Computed values

Co₂PtNi₈ (space group No. 12), (100) surface, 12.3 Å film / EAM (force field) / surface energy: 2.23 J/m2